Calculated properties

With OFR2, we obtain for the Hf_Zr defect in ScZrPd6 (No. 123) (substituted fraction x = 1/4) (remark: doubtful) a density of states within about 0.4 eV of the Fermi level of 0.367 states/eV per atom.
Calculations on YAgIn5 (No. 123) with DFT-r2SCAN yield a density of states within about 0.4 eV of the Fermi level of 0.391 states/eV per atom.
With DFT (LDA), we obtain for Mo20B11C (No. 21) a density of states within about 0.4 eV of the Fermi level of 0.533 states/eV per atom.
With PBEsol+D3(BJ), we obtain for the B_i× defect in Au3Cu13 (No. 38) (32-atom host supercell) a density of states within about 0.4 eV of the Fermi level of 0.298 states/eV per atom.
Calculations on YNbN2 (No. 62) with DFT-HSE06 yield a density of states within about 0.4 eV of the Fermi level of 0.196 states/eV per atom.
Calculations on N substituting for As in NiAs-type AlAs (P63/mmc) (1 in 24) with DFT (LDA) yield a density of states within about 0.4 eV of the Fermi level of 0.239 states/eV per atom.
With DFT-r2SCAN, we obtain for the Pd_Pt defect (site 2 of 3) in Pt5Cu3 (No. 166) (doped with 20% palladium) a density of states within about 0.4 eV of the Fermi level of 0.668 states/eV per atom.
Calculations on Pt6Ga8Si (No. 148) with DFT-r2SCAN yield a density of states within about 0.4 eV of the Fermi level of 0.205 states/eV per atom.